Computed values

| Crystal | Case | Functional | Remark | Shortest bond from adsorbate Ga to surface O [Å] | Shortest bond from adsorbate H to surface Ru [Å] | Largest change in C-H bond length on adsorption [Å] | Largest change in Ga-C bond length on adsorption [Å] |
|---|---|---|---|---|---|---|---|
| GaEt3 adsorbed on Ru(0001), with a quarter layer of O in hcp hollows (2×2) | coverage 0.99 per nm², intact | r²SCAN+rVV10 | at best metastable, as a reacted form is lower in r2SCAN+rVV10 | 2.06 | 2.01 | 0.040 | 0.027 |